DFT results

formula  space group  case  theory  remark  result
D022-TiGa3(100) surface  -  7.6 Å film  PBE+rVV10L  doubtful: it includes the strain energy of another functional's geometry  surface energy 1.68 J/m2
ZnInGaTe4  I-4  -  WC  -  computed band gap 0.94 eV
SnGeSSe(11-20) surface  R3m  6.0 Å film  GGA-PBEsol  -  computed band gap 0.36 eV
SnBiSbTe4  R3m  two-dimensional crystal, 2 layers  r2SCAN+rVV10  doubtful  electron affinity 4.26 eV